According to VASP (PBE), copper homoepitaxy on the (100) surface with +2% lattice strain, a growth temperature of 400 K and a growth rate of 0.05 ML/s has a terrace barrier of 0.575 eV, a descent barrier of 0.671 eV, a log10 of the islands per cm² of 12.09, a seed left bare at 1 ML of 10.9 % and an atoms swapped into the seed of 0.0 %. According to r²SCAN+rVV10, the (112) surface plane of Zn2GeS4 (space group No. 82) has a semilocal ionisation energy of 7.04 eV and a semilocal electron affinity of 4.61 eV. At the r2SCAN meta-GGA level, the (112) surface plane of intermetallic TiW3 (space group No. 71) shows a work function of 4.80 eV. At the r²SCAN+rVV10 level, BaPtGa (space group P213) shows a net magnetic moment of 0.00 μB per atom. At the r²SCAN+rVV10 level, lanthanum nickel antimonide (LaNiSb) (space group No. 194) shows a net magnetic moment of 0.00 μB per atom. At the r2SCAN meta-GGA level, the (101) surface plane of actinium aluminum germanide (AcAlGe) (space group No. 74) shows a surface energy of 0.92 J/m². At the r²SCAN+D4 level, rocksalt CuI shows a theoretical band gap of 0.00 eV. Experimentally, CuI (sphalerite, F-43m) has a band gap of 2.95 eV (298 K, direct). According to r2SCAN meta-GGA, the (100) surface plane of Be4P6N12Te (space group No. 217) has a work function of 5.81 eV. At the VASP (PBEsol with hybrid band edges) level, the 4H polytype of SiC containing 10^18 B dopant atoms/cm³ after growth at 1600 °C with anion share 1 shows a log10 of the holes per cm³ of 15.86 and a supersaturation of -0.397 eV. At the r2SCAN meta-GGA level, hafnium tungsten carbide (Hf2WC3) (space group No. 12) shows a net magnetic moment of 0.00 μB per atom. According to r2SCAN meta-GGA, GaO2H (space group No. 19) has a density of 5.45 g/cm³, an energy above competing phases of 20 meV/atom and a cohesive energy of 4.42 eV/atom. Measurements on GaO2H (orthorhombic, Pnma) find a density of 5.2 g/cm³. According to r2SCAN meta-GGA, intermetallic ScMg2Al20 (space group No. 65) has a formation energy of -0.05 eV per atom.